According to GGA-PBEsol, trigonal Al$_{2}$GaAs$_{2}$Sb in P3m1 has an average volume per atom of 24.8 Å³/atom.